Computed values

| Compound | Space group | Theory | Formation energy from the elements [eV/atom] | observed |
|---|---|---|---|---|
| MgAl2O4 | R3m | r2SCAN meta-GGA | -3.08 | MgAl2O4 (spinel, Fd-3m): formation enthalpy -2300.3 kJ/mol (298 K) |
| YMg2PO6 | R-3, #148 | r2SCAN+rVV10 | -2.85 | - |